[optB86b-vdW] two-layer ZrSe2 in antiparallel alignment with one layer translated half the way from AbC AcB to AbC BaC stacking, at 1 GPa vertical pressure, sites listed from the bottom up, capitals for anions (remark: not checked against measurements; sensitive to the choice of valence shells): relative stacking energy (enthalpy) with AbC AcB set to zero = 19.03 meV per unit cell, vertical separation between the closest atomic planes of neighboring layers = 3.020 Å